BiSbS3, sheet by DFT-PBE => ionization potential 5.95 eV
CdSn5O6, two-dimensional (2D) nanosheet, in the MgSn5O6 lattice by DFT-PBEsol (remark: doubtful) => ionization potential 4.97 eV
NbReS4, two-dimensional (2D) nanosheet by DFT-r2SCAN => ionization potential 5.89 eV
ZnCl2, sheet, on the lattice of NiCl2 by DFT-PBE => ionization potential 7.68 eV